Calculated properties

The (101) surface of ReCr2O6 (P42/mnm) (8.0 Å film) was studied in r²SCAN, where its surface energy per unit area equals 1.64 J/m2.
Bi3SbGa2Te9 (Cm) was studied in r2SCAN+rVV10, where its conduction-band effective mass equals 0.51 m0.
The (010) surface of Sr2CaGa2Ge2 (Immm) (9.2 Å film) was studied in PBEsol, where its E_vac − E_F equals 3.33 eV.
Within HSE06, Si incorporated on the C sublattice (site 2 of 3) in Al2VTi4C3 (R3m) (1 out of 12) is found to have a substitutional energy of 4.26 eV.
Al5Ti2 (I4/mmm) was studied in WC, where its N(E) within ~0.4 eV of E_F equals 0.692 states/eV per atom.
Sc incorporated on the Hf sublattice in Rh3HfB (Pm-3m) (1 out of 7) was studied in r2SCAN-L (remark: doubtful: it includes the strain energy of another functional's geometry), where its substitutional energy equals -0.20 eV.
Within MVS, Ga4Ni2ScLu (Amm2) is found to have a N(E) within ~0.4 eV of E_F of 0.363 states/eV per atom.
Neutral Al on the As site in AlNb4C2As (P-6m2) (32-site supercell) was studied in r²SCAN, where its average nearest-neighbor outward relaxation at the defect site equals 0.054 Å and its maximum displacement of a host atom from its unrelaxed position equals 0.056 Å.
The (10-10) surface of IrRhPd (P-3m1) (9.4 Å film) was studied in BEEF-vdW, where its N(E) within ~0.2 eV of E_F equals 1.495 states/eV per atom.
Neutral Cr on the Nb site in MnCrNb2 (P4/mmm) (vs. pure elements, 32 atoms/cell) was studied in MACE-MPA-0 (machine-learned potential), where its E_f equals 0.72 eV.
Within r²SCAN, InPt3Rh (Cmcm) is found to have a N(E) within ~0.2 eV of E_F of 0.917 states/eV per atom.
Within PBEsol, Zn substituting for Cd in CdHg3S4 (Pmn21) (1 in 4) is found to have a substitutional energy of -0.29 eV.
A neutral Ag vacancy (5-fold site) in SnIn4Ag3Sr2 (P-4m2) (30-site supercell) was studied in r²SCAN, where its average nearest-neighbor outward relaxation at the defect site equals -0.132 Å and its maximum displacement of a host atom from its unrelaxed position equals 0.214 Å.
A neutral Al vacancy in InAl2NP2 (Imm2) (30-atom cell) was studied in r²SCAN, where its maximum displacement of a host atom from its unrelaxed position equals 0.607 Å.
The (100) surface plane of ZnCd2SeTe2 (I-4m2) (6.6-Å-thick slab) was studied in rVV10, where its CBM depth below vacuum equals 4.11 eV.
Within TM, Fe incorporated on the Li sublattice in ferroelectric TaLiO3 (R3c) (1 out of 8) (remark: doubtful: it includes the strain energy of another functional's geometry) is found to have a substitutional energy of 4.13 eV.
Within r2SCAN+SOC, Al3CuAg (P-3m1) is found to have a N(E) within ~0.4 eV of E_F of 0.258 states/eV per atom.
Within PBEsol, Au4ZrSc5 (P4/mmm) is found to have a N(E) within ~0.4 eV of E_F of 0.950 states/eV per atom.
A (0001)-oriented slab of LaBr3 (roughly 11 Å in thickness, outermost Br sites occupied by I) was studied in HSEsol, where its calculated VBM–CBM gap equals 3.81 eV.
The neutral Ba self-interstitial in ScBaP2O8 (P-3m1) (36-site supercell) was studied in HSE06, where its N(E) within ~0.4 eV of E_F equals 0.443 states/eV per atom.
Within HSE03, Ru2Cr (C2/m) is found to have a calculated VBM–CBM gap of 0.00 eV.
Within r2SCAN+D3(BJ), a two-dimensional crystal of UO2F2 (R-3m) (3 layers thick) is found to have a hole effective mass (harmonic mean over directions) of 4.848 m0.
Mo substituting for Nb in NbVO5 (Pmn21) (12.5% Mo) was studied in r²SCAN (remark: doubtful: differences from other cells or methods may come from unequal k-meshes, smearings or other settings), where its largest local spin magnetic moment μ_spin equals 0.639 μB.
Neutral Rb on the K site in MgKRbH4 (I4mm) (vs. pure elements, 63 atoms/cell) was studied in PET-OMat-S (machine-learned potential), where its E_f equals 0.07 eV.